Computed values

crystal  symmetry  functional  remark  E_form [eV per atom]
KGaH2  Cmcm  DFT (r2SCAN)  -  -0.30
CsRbZn₂Bi₂  P4mm  r²SCAN-L  -  -0.31
ordered PbGe₀.₅Si₀.₅  I2₁2₁2₁  vdW-DF-C09  doubtful: it includes the strain energy of another functional's geometry  0.35
RuTaCN  Amm2  PET-OMat-S (machine-learned potential)  -  -0.13
YNbO₄  C2/m  DFT (LDA)  doubtful: it includes the strain energy of another functional's geometry  -3.48
Ca₄NBiTe  Cmcm  SOGGA11  doubtful: it includes the strain energy of another functional's geometry  -1.16
ScRh₂Ag  P4/mmm  r²SCAN+rVV10  -  -0.46
SrMgGa2  R3m  optB86b-vdW  doubtful: it includes the strain energy of another functional's geometry  -0.26
AgIF₆  Fm3̄m  WC  doubtful: it includes the strain energy of another functional's geometry  -1.43
Y₃PdCu₂  P4/mmm  r²SCAN+D3(BJ)+SOC  -  -0.44
AuAgIn4  P4/mmm  PET-OMAD-S (machine-learned potential)  -  -0.13
CaNi₂SiAs  I4mm  r²SCAN+rVV10  -  -0.73
SrTiCl₆  R3̄m  DFT (PBEsol)  -  -1.92
GeSb₂Se₄  R3̄m  SCAN  doubtful: it includes the strain energy of another functional's geometry  -0.22
Mg2PtRhCu4  I4/mmm  RPA@r²SCAN  -  -0.29
Ti₄N₅  I4/m  PET-OMat-S (machine-learned potential)  -  -1.55